{"compound": "AlIn₅As₂Sb₄", "space_group": "Pm", "system": "In-site Hf (site 1 of 5), 1 in 10", "method": "r2SCAN+rVV10", "remark": "doubtful", "substitution energy [eV]": 1.0}
{"compound": "plutonium iridium silicide (PuIr₂Si₂)", "space_group": "P4/nmm", "system": "(100) slab, 8.2 Å film", "method": "r2SCAN", "remark": "not the ground state", "net magnetic moment [μB/atom]": 1.0}
{"compound": "Pd-In-Ga compound Pd₂InGa", "space_group": "P4/mmm", "system": "(110) slab, 10.9 Å film", "method": "r2SCAN", "density of states within about 0.2 eV of the Fermi level [states/eV per atom]": 0.330}
{"compound": "TiWSi₂C₄", "space_group": "P3m1", "method": "LDA", "density of states within about 0.4 eV of the Fermi level [states/eV per atom]": 0.278}
{"compound": "Ta-Ru compound Ta₂Ru", "space_group": "Cmcm", "system": "neutral Ru vacancy, 36-atom cell, Ru-rich", "method": "r2SCAN", "formation energy [eV]": 2.6}
{"compound": "FeK₂GeTe₄", "space_group": "I4̄2m", "method": "PBEsol", "largest spin moment on one atom [μB]": 3.240}
{"compound": "Ca-La-Zn compound CaLa₂Zn", "space_group": "Immm", "system": "(001) slab, 18.4 Å film", "method": "PBEsol", "surface energy [J/m2]": 1.1}
{"compound": "Y₈C₃N", "space_group": "R3̄m", "method": "r2SCAN", "lattice constant a [Å]": 7.180, "lattice constant c [Å]": 18.16}
{"compound": "iron aluminum germanide (Fe₂AlGe)", "space_group": "Pm3̄m", "system": "neutral Al on the Fe site, 32-atom cell, from the pure elements", "method": "r2SCAN", "formation energy [eV]": 0.6}
{"compound": "potassium sodium chromium oxide (KNa₂CrO₄)", "space_group": "I4̄2m", "method": "r2SCAN+rVV10", "density of states within about 0.2 eV of the Fermi level [states/eV per atom]": 0.280, "spin polarisation near the Fermi level [%]": 100, "largest spin moment on one atom [μB]": 0.817}
{"compound": "cesium silver gold selenide (CsAgAu₂Se₂)", "space_group": "C2/m", "system": "neutral Se on the Ag site, 36-atom cell", "method": "r2SCAN", "net spin moment of the cell [μB]": 0.915, "largest spin moment on one atom [μB]": 0.268}
{"compound": "Hf-Ti-Ir compound Hf₇TiIr₄", "space_group": "Cm", "system": "close pair", "method": "HSE06", "density of states within about 0.4 eV of the Fermi level [states/eV per atom]": 0.272}
{"compound": "Ti-Mo compound TiMo₃", "space_group": "Fm3̄m", "system": "Ti-site Ta, 1 in 8", "method": "PBEsol", "substitution energy [eV]": 0.0}
{"compound": "SnGeSi₂O₈", "space_group": "P2", "method": "PBEsol+D3", "calculated widest gap near the Fermi level [eV]": 2.914, "calculated gap between filled and empty levels [eV]": 2.914}
{"compound": "ZrPt2Se4Te2", "space_group": "P3m1", "system": "neutral Zr-on-Pt antisite (next to 3 Se and 3 Te), 36-atom cell", "method": "rVV10", "density of states within about 0.4 eV of the Fermi level [states/eV per atom]": 0.290}
{"compound": "yttrium iron fluoride (YFeF₆)", "space_group": "C2/m", "system": "2D sheet, 2 layers", "method": "HSE06", "largest spin moment on one atom [μB]": 4.226}
{"compound": "Ba-Mg compound BaMg", "space_group": "P4/mmm", "method": "LDA", "volume [Å³/atom]": 37}
{"compound": "Au3Bi5Sb", "space_group": "P31m", "system": "(10-10) surface, 17.6 Å film", "method": "r2SCAN", "remark": "doubtful: it includes the strain energy of another functional's geometry", "surface energy [J/m2]": 0.4}
{"compound": "strontium copper oxide (Sr₂CuO₃)", "space_group": "Immm", "method": "PBEsol+DMFT", "largest lasting moment of a d shell in the paramagnet [μB]": 0.137, "largest instantaneous moment of a d shell [μB]": 0.759}
{"compound": "Ba3GeO", "space_group": "Pnma", "system": "(001) surface, 3.7 Å film", "method": "r2SCAN+D3(BJ)", "electron affinity [eV]": 2.0}
{"compound": "HfSiO₄", "space_group": "I4₁/amd", "method": "r2SCAN+D3(BJ)-ATM", "calculated widest gap near the Fermi level [eV]": 6.023, "calculated gap between filled and empty levels [eV]": 6.023, "measured": "HfSiO4 (amorphous): band gap = 6.0 eV"}
{"compound": "Ni-Cu-Al compound NiCuAl₃", "space_group": "R3m", "system": "(112̄0) slab, 4.2 Å film", "method": "LDA", "work function [eV]": 4.6}
{"compound": "MgGa5", "space_group": "C2/m", "method": "PBEsol", "shortest distance between two atoms [Å]": 2.824}
{"compound": "Mg-Pt-Ag compound Mg₆Pt₂Ag", "space_group": "P3̄m1", "system": "(101̄1) slab, 3.6 Å film", "method": "r2SCAN", "mean distance to the nearest neighbour [Å]": 2.595, "distance between the film's outermost nuclei [Å]": 3.412, "shortest distance between two atoms [Å]": 2.519}